DFT results

According to DFT-PBEsol, a Br₆Na₃V(100) slab (C2) (thickness t = 13.4 Å) has a WF of 5.19 eV. According to DFT-PBEsol, the (11-20) surface of TaNb3C2N2 (P-6m2) (7.5 Å film) has a WF of 4.14 eV. According to optB86b-vdW, an isolated sheet of AgBrCl (Cm) (1L) (remark: doubtful) has a WF of 6.35 eV. At the SOGGA level, an Al₃Cu₄W(110) slab (P4/mmm) (thickness t = 9.7 Å) shows a WF of 4.44 eV.